## diamond cubic Si, Ru interstitial (Ru$_{\mathrm{i}}$), 1×10^20 uncharged defects per cm³, each with 2 unpaired electrons
PBEsol (partly with r2SCAN force constants) + T-matrix and Boltzmann transport results
remark: the same calculation in r2SCAN missed its lab check; leaves out scattering by the defect's spin or reorientation; from a small supercell, whose images affect the defect strongly
average rate of phonon scattering by defects at 1 THz from bond-stiffness changes alone: 0.031 ns⁻¹
average rate of phonon scattering by defects at 1.5 THz from bond-stiffness changes alone: 0.16 ns⁻¹
average rate of phonon scattering by defects at 2 THz from bond-stiffness changes alone: 0.54 ns⁻¹
average rate of phonon scattering by defects at 3 THz from bond-stiffness changes alone: 20 ns⁻¹
average rate of phonon scattering by defects at 4 THz from bond-stiffness changes alone: 73 ns⁻¹
average rate of phonon scattering by defects at 6 THz from bond-stiffness changes alone: 81 ns⁻¹

## ZnInGaO$_4$ (R3m), substitutional N on the O site (N$_{\mathrm{O}}$), ordered configuration, O site (3 Ga, 1 Zn neighbors), charge state q = 0, 1 unpaired e⁻, n$_{def}$ = 1 × 10²⁰ cm⁻³
PBEsol (partly with r2SCAN force constants) + T-matrix and Boltzmann transport results
remark: the same calculation in r2SCAN missed its lab check; leaves out scattering by the defect's spin or reorientation; the real, disordered material conducts heat much less well
average rate of phonon scattering by defects at 1.5 THz from bond-stiffness changes alone: 0.40 ns⁻¹
average rate of phonon scattering by defects at 3 THz from bond-stiffness changes alone: 15 ns⁻¹

## rock-salt MgO, Al interstitial (Al$_{\mathrm{i}}$), 1×10²⁰ cm⁻³ of defects in the +1 charge state, neglecting phonon-carrier scattering
HSE06 (partly with r2SCAN force constants) + T-matrix and Boltzmann transport results
remark: the same calculation in r2SCAN missed its lab check on dopants that give free carriers; the defect's scattering is probably a little low
average rate of phonon scattering by defects at 2 THz from bond-stiffness changes alone: 13 ns⁻¹
average rate of phonon scattering by defects at 3 THz from bond-stiffness changes alone: 120 ns⁻¹
average rate of phonon scattering by defects at 4 THz from bond-stiffness changes alone: 370 ns⁻¹
average rate of phonon scattering by defects at 6 THz from bond-stiffness changes alone: 320 ns⁻¹
average rate of phonon scattering by defects at 8 THz from bond-stiffness changes alone: 310 ns⁻¹
average rate of phonon scattering by defects at 12 THz from bond-stiffness changes alone: 320 ns⁻¹

## wurtzite GaN, Al interstitial (Al$_{\mathrm{i}}$), 1×10²⁰ cm⁻³ of defects in the +1 charge state, neglecting phonon-carrier scattering
r2SCAN + T-matrix and Boltzmann transport results
remark: this method missed its lab check on dopants that give free carriers; the defect's scattering is probably a little low
average rate of phonon scattering by defects at 1 THz from bond-stiffness changes alone: 0.28 ns⁻¹
average rate of phonon scattering by defects at 1.5 THz from bond-stiffness changes alone: 5.8 ns⁻¹
average rate of phonon scattering by defects at 2 THz from bond-stiffness changes alone: 230 ns⁻¹
average rate of phonon scattering by defects at 3 THz from bond-stiffness changes alone: 18 ns⁻¹
average rate of phonon scattering by defects at 4 THz from bond-stiffness changes alone: 66 ns⁻¹
average rate of phonon scattering by defects at 6 THz from bond-stiffness changes alone: 98 ns⁻¹

## wurtzite ZnO, substitutional Mn on the Zn site (Mn$_{\mathrm{Zn}}$), 1×10^20 uncharged defects per cm³, each with 5 unpaired electrons
PBEsol (partly with r2SCAN force constants) + T-matrix and Boltzmann transport results
remark: the same calculation in r2SCAN missed its lab check; leaves out scattering by the defect's spin or reorientation; the longest shear waves are probably too slow
average rate of phonon scattering by defects at 0.5 THz from bond-stiffness changes alone: 0.0099 ns⁻¹
average rate of phonon scattering by defects at 1 THz from bond-stiffness changes alone: 0.15 ns⁻¹

## cassiterite (SnO$_2$), substitutional P on the O site (P$_{\mathrm{O}}$), 1E20 defects/cm3 of charge +3, P shifted off its lattice site (interstitial-like, adjacent vacancy), phonon scattering by carriers not included
r2SCAN + T-matrix and Boltzmann transport results
remark: this method missed its lab check on dopants that give free carriers; the defect's scattering is probably a little low
average rate of phonon scattering by defects at 1.5 THz from bond-stiffness changes alone: 24 ns⁻¹
average rate of phonon scattering by defects at 2 THz from bond-stiffness changes alone: 160 ns⁻¹
average rate of phonon scattering by defects at 3 THz from bond-stiffness changes alone: 190 ns⁻¹
average rate of phonon scattering by defects at 4 THz from bond-stiffness changes alone: 170 ns⁻¹
average rate of phonon scattering by defects at 6 THz from bond-stiffness changes alone: 180 ns⁻¹
average rate of phonon scattering by defects at 8 THz from bond-stiffness changes alone: 180 ns⁻¹

## 4H-SiC (P6$_3$mc), substitutional Sc on the C site (Sc$_{\mathrm{C}}$), 4H polytype, Sc on the hexagonal C site and relaxed off it, resembling an interstitial next to a vacancy, q = +3, 2 unpaired electrons, carrier scattering excluded, 1e20 defects/cm³
HSE06 (partly with r2SCAN force constants) + T-matrix and Boltzmann transport results
remark: the same calculation in r2SCAN missed its lab check on dopants that give free carriers; the defect's scattering is probably a little low; leaves out scattering by the defect's spin or reorientation; from a small supercell, whose images affect the defect strongly
average rate of phonon scattering by defects at 2 THz from bond-stiffness changes alone: 0.79 ns⁻¹
average rate of phonon scattering by defects at 3 THz from bond-stiffness changes alone: 5.8 ns⁻¹
average rate of phonon scattering by defects at 4 THz from bond-stiffness changes alone: 43 ns⁻¹
average rate of phonon scattering by defects at 6 THz from bond-stiffness changes alone: 230 ns⁻¹
average rate of phonon scattering by defects at 8 THz from bond-stiffness changes alone: 180 ns⁻¹
average rate of phonon scattering by defects at 12 THz from bond-stiffness changes alone: 210 ns⁻¹

## alpha-Al$_2$O$_3$ (R$\bar{3}$c), substitutional S on the O site (S$_{\mathrm{O}}$), 1E20 defects/cm3 of charge +4, S shifted off its lattice site (interstitial-like, adjacent vacancy), phonon scattering by carriers not included
r2SCAN + T-matrix and Boltzmann transport results
remark: this method missed its lab check on dopants that give free carriers; the defect's scattering is probably a little low
average rate of phonon scattering by defects at 2 THz from bond-stiffness changes alone: 4.1 ns⁻¹
average rate of phonon scattering by defects at 3 THz from bond-stiffness changes alone: 24 ns⁻¹
average rate of phonon scattering by defects at 4 THz from bond-stiffness changes alone: 160 ns⁻¹
average rate of phonon scattering by defects at 6 THz from bond-stiffness changes alone: 310 ns⁻¹
average rate of phonon scattering by defects at 8 THz from bond-stiffness changes alone: 310 ns⁻¹
average rate of phonon scattering by defects at 12 THz from bond-stiffness changes alone: 290 ns⁻¹

## bixbyite In2O3 (Ia-3), interstitial Ni, charge +2, 2 unpaired electrons, no free-carrier scattering, 1e20 defects/cm³
r2SCAN + T-matrix and Boltzmann transport results
remark: this method missed its lab check on dopants that give free carriers; the defect's scattering is probably a little low; leaves out scattering by the defect's spin or reorientation
average rate of phonon scattering by defects at 0.5 THz from bond-stiffness changes alone: 0.028 ns⁻¹
average rate of phonon scattering by defects at 1 THz from bond-stiffness changes alone: 0.52 ns⁻¹
average rate of phonon scattering by defects at 1.5 THz from bond-stiffness changes alone: 3.3 ns⁻¹
average rate of phonon scattering by defects at 2 THz from bond-stiffness changes alone: 14 ns⁻¹
average rate of phonon scattering by defects at 3 THz from bond-stiffness changes alone: 71 ns⁻¹
average rate of phonon scattering by defects at 4 THz from bond-stiffness changes alone: 96 ns⁻¹

## zinc-blende BP (F$\bar{4}$3m), Co interstitial (Co$_{\mathrm{i}}$), q = +1, S = 2/2, without phonon–carrier scattering, n$_{def}$ = 1×10²⁰ cm⁻³
r2SCAN + T-matrix and Boltzmann transport results
remark: this method missed its lab check on dopants that give free carriers; leaves out scattering by the defect's spin or reorientation
average rate of phonon scattering by defects at 1.5 THz from bond-stiffness changes alone: 0.0080 ns⁻¹
average rate of phonon scattering by defects at 2 THz from bond-stiffness changes alone: 0.026 ns⁻¹
average rate of phonon scattering by defects at 3 THz from bond-stiffness changes alone: 0.15 ns⁻¹
average rate of phonon scattering by defects at 4 THz from bond-stiffness changes alone: 0.56 ns⁻¹
average rate of phonon scattering by defects at 6 THz from bond-stiffness changes alone: 6.8 ns⁻¹
average rate of phonon scattering by defects at 8 THz from bond-stiffness changes alone: 49 ns⁻¹